Simulation summary

According to ωB97M-V//ωB97X-D3(BJ), gaseous SbFBr2 (name: dibromofluoroantimony) (remark: not checked against measurements) has a vertical ionization energy of 10.38 eV, an adiabatic ionization energy of 10.10 eV, a vertical electron affinity of 0.53 eV, an adiabatic electron affinity of 1.91 eV and an anion vertical detachment energy of 3.69 eV.
At the PBE0-D3(BJ)//ωB97X-D3(BJ) level, gaseous SeCl(OEt) (name: chloro(ethoxo)selenium) (remark: not checked against measurements) shows a vertical ionization energy of 8.78 eV, an adiabatic ionization energy of 8.45 eV, a vertical electron affinity of 0.18 eV, an adiabatic electron affinity of 1.71 eV and an anion vertical detachment energy of 3.33 eV.
At the r2SCAN-D4//ωB97X-D3(BJ) level, gaseous CoCl(tmeda) (name: chloro(tetramethylethylenediamine)cobalt) (remark: not checked against measurements) shows a vertical ionization energy of 5.72 eV and an adiabatic ionization energy of 5.51 eV.
At the PBE0-D3(BJ)//ωB97X-D3(BJ) level, gaseous ReBr5 (name: rhenium pentabromide) (remark: not checked against measurements) shows a vertical ionization energy of 8.80 eV, an adiabatic ionization energy of 8.86 eV, a vertical electron affinity of 3.28 eV, an adiabatic electron affinity of 3.77 eV and an anion vertical detachment energy of 4.20 eV.
According to r2SCAN-D4//ωB97X-D3(BJ), gaseous MeN=CH2 (name: N-methylmethanimine) (remark: this method's mean absolute error is over its lab check's limit) has a vertical ionization energy of 9.66 eV.
At the PBE0-D3(BJ)//ωB97X-D3(BJ) level, gaseous FeF2(CO)4 (name: tetracarbonyldifluoroiron) (remark: not checked against measurements; a ground state's spin is unsure) shows a vertical ionization energy of 9.34 eV, an adiabatic ionization energy of 8.41 eV, a vertical electron affinity of 1.11 eV and an adiabatic electron affinity (the anion is rearranged) of 2.57 eV.
At the r2SCAN-D4//ωB97X-D3(BJ) level, gaseous GeMe3(OPh) (name: trimethyl(phenoxy)germane) (remark: not checked against measurements) shows a vertical ionization energy of 8.08 eV and an adiabatic ionization energy of 7.38 eV.
At the r2SCAN-D4//ωB97X-D3(BJ) level, gaseous MnF2 (name: manganese difluoride) (remark: not checked against measurements) shows a vertical ionization energy of 11.27 eV, an adiabatic ionization energy of 10.67 eV, a vertical electron affinity of 0.99 eV, an adiabatic electron affinity of 0.99 eV and an anion vertical detachment energy of 1.06 eV.
At the B2GP-PLYP-D3(BJ)//ωB97X-D3(BJ) level, gaseous SnMe2(OH)2 (name: dihydroxodimethyltin) (remark: not checked against measurements) shows a vertical ionization energy of 10.23 eV, an adiabatic ionization energy of 9.59 eV, an adiabatic electron affinity of 0.00 eV and an anion vertical detachment energy of 1.54 eV.
According to PBE0-D3(BJ)//ωB97X-D3(BJ), gaseous Mo(CO)4(SMe2) (name: tetracarbonyl(dimethyl sulfide)molybdenum) (remark: not checked against measurements) has a vertical ionization energy of 7.58 eV, an adiabatic ionization energy of 7.31 eV, a vertical electron affinity of 1.11 eV, an adiabatic electron affinity of 1.30 eV and an anion vertical detachment energy of 1.56 eV.
At the ωB97M-V//ωB97X-D3(BJ) level, gaseous SiH3O (name: siloxy radical) (remark: not checked against measurements) shows a vertical ionization energy of 11.40 eV, an adiabatic ionization energy (the cation is rearranged) of 6.13 eV, a vertical electron affinity of 2.67 eV and an anion vertical detachment energy of 3.58 eV.
According to CCSD(T)//ωB97X-D3(BJ), gaseous CrOBr2 (name: dibromooxochromium) (remark: not checked against measurements; spin-contaminated) has a vertical ionization energy of 10.23 eV, an adiabatic ionization energy of 10.11 eV, a vertical electron affinity of 2.40 eV and an adiabatic electron affinity of 2.89 eV.
According to B2GP-PLYP-D3(BJ)//ωB97X-D3(BJ), gaseous CH2tBu (name: neopentyl radical) (remark: not checked against measurements) has a vertical ionization energy of 8.14 eV, an adiabatic ionization energy (the cation is rearranged) of 6.46 eV and an anion vertical detachment energy of 0.46 eV.
At the r2SCAN-D4//ωB97X-D3(BJ) level, gaseous RhBr4 (name: rhodium tetrabromide) (remark: not checked against measurements) shows a vertical ionization energy of 9.08 eV, an adiabatic ionization energy of 8.84 eV and a vertical electron affinity of 3.51 eV.
According to PBE0-D3(BJ)//ωB97X-D3(BJ), gaseous AlH(OMe)2 (name: hydridodimethoxoaluminium) (remark: not checked against measurements) has a vertical ionization energy of 9.88 eV and an adiabatic ionization energy of 9.56 eV.
According to ωB97M-V//ωB97X-D3(BJ), gaseous PH2(OEt) (name: ethoxyphosphine) (remark: not checked against measurements) has a vertical ionization energy of 9.89 eV and an adiabatic ionization energy of 8.76 eV.
At the r2SCAN-D4//ωB97X-D3(BJ) level, gaseous SnH3Cl (name: chlorotrihydridotin) (remark: not checked against measurements) shows a vertical ionization energy of 10.73 eV, an adiabatic ionization energy of 10.44 eV, an adiabatic electron affinity of 0.69 eV and an anion vertical detachment energy of 2.22 eV.
According to B2GP-PLYP-D3(BJ)//ωB97X-D3(BJ), gaseous BCl3(NHMe2) (name: trichloro(dimethylamine)boron) (remark: not checked against measurements) has a vertical ionization energy of 10.22 eV and an adiabatic ionization energy (the cation is in loosely held pieces) of 9.18 eV.
According to ωB97M-V//ωB97X-D3(BJ), gaseous GeMe3 (name: trimethylgermanium) (remark: not checked against measurements) has a vertical ionization energy of 7.24 eV, an adiabatic ionization energy of 6.23 eV, a vertical electron affinity of 0.49 eV, an adiabatic electron affinity of 1.22 eV and an anion vertical detachment energy of 1.72 eV.
According to PBE0-D3(BJ)//ωB97X-D3(BJ), gaseous Si(vinyl)2 (name: divinylsilicon) (remark: not checked against measurements) has a vertical ionization energy of 8.00 eV, an adiabatic ionization energy of 7.50 eV, a vertical electron affinity of 0.94 eV, an adiabatic electron affinity of 1.13 eV and an anion vertical detachment energy of 1.14 eV.
According to B2GP-PLYP-D3(BJ)//ωB97X-D3(BJ), gaseous GeCl3(NMe2) (name: trichloro(dimethylamino)germane) (remark: not checked against measurements) has a vertical ionization energy of 9.19 eV, an adiabatic ionization energy of 8.48 eV, an adiabatic electron affinity of 1.31 eV and an anion vertical detachment energy of 2.99 eV.
At the r2SCAN-D4//ωB97X-D3(BJ) level, gaseous Ge(SiMe3)Cl3 (name: trichloro(trimethylsilyl)germane) (remark: this method's mean absolute error is over its lab check's limit) shows a vertical ionization energy of 9.48 eV.
At the PBE0-D3(BJ)//ωB97X-D3(BJ) level, gaseous AlEtCl2 (name: dichloro(ethyl)aluminium) shows a vertical ionization energy of 10.28 eV and an adiabatic ionization energy of 9.37 eV.
According to B2GP-PLYP-D3(BJ)//ωB97X-D3(BJ), gaseous Ni(CO)3(PH3) (name: tricarbonyl(phosphine)nickel) (remark: not checked against measurements; the double hybrid and the other functionals disagree) has a vertical ionization energy of 9.96 eV and an adiabatic ionization energy of 9.61 eV.
According to PBE0-D3(BJ)//ωB97X-D3(BJ), gaseous Cu(OtBu) (name: (tert-butoxo)copper) (remark: not checked against measurements) has a vertical ionization energy of 8.10 eV, an adiabatic ionization energy of 7.93 eV, a vertical electron affinity of 1.05 eV, an adiabatic electron affinity of 1.12 eV and an anion vertical detachment energy of 1.24 eV.
At the r2SCAN-D4//ωB97X-D3(BJ) level, gaseous PbS2 (name: lead disulfide) (remark: not checked against measurements) shows a vertical ionization energy of 9.24 eV, an adiabatic ionization energy of 9.27 eV, a vertical electron affinity of 1.26 eV, an adiabatic electron affinity of 2.53 eV and an anion vertical detachment energy of 3.16 eV.
According to r2SCAN-D4//ωB97X-D3(BJ), gaseous MoH5 (name: molybdenum pentahydride) (remark: not checked against measurements) has a vertical ionization energy of 9.07 eV, an adiabatic ionization energy (the cation is rearranged) of 7.69 eV, a vertical electron affinity of 0.86 eV, an adiabatic electron affinity of 1.48 eV and an anion vertical detachment energy of 2.51 eV.
According to B2GP-PLYP-D3(BJ)//ωB97X-D3(BJ), gaseous SiH3(iPr-amd) (name: (N,N'-diisopropylacetamidinato)silane) (remark: not checked against measurements) has a vertical ionization energy of 7.99 eV and an adiabatic ionization energy (the cation is rearranged) of 7.05 eV.
According to ωB97M-V//ωB97X-D3(BJ), gaseous MoClBr4 (name: tetrabromochloromolybdenum) (remark: not checked against measurements; unsure, as CCSD(T) disagrees) has a vertical ionization energy of 9.27 eV.
According to B2GP-PLYP-D3(BJ)//ωB97X-D3(BJ), gaseous CrH (name: chromium monohydride) (remark: not checked against measurements) has a vertical ionization energy of 7.63 eV, an adiabatic ionization energy of 7.60 eV and a vertical electron affinity of 0.36 eV.
At the PBE0-D3(BJ)//ωB97X-D3(BJ) level, gaseous SiHClBr (name: bromochlorosilyl radical) (remark: not checked against measurements) shows a vertical ionization energy of 8.84 eV, a vertical electron affinity of 1.47 eV, an adiabatic electron affinity of 2.33 eV and an anion vertical detachment energy of 3.02 eV.
According to B2GP-PLYP-D3(BJ)//ωB97X-D3(BJ), gaseous WH2 (name: tungsten dihydride) (remark: not checked against measurements) has a vertical ionization energy of 8.25 eV, an adiabatic ionization energy (the cation is rearranged) of 8.26 eV, a vertical electron affinity of 0.58 eV, an adiabatic electron affinity of 0.64 eV and an anion vertical detachment energy of 1.67 eV.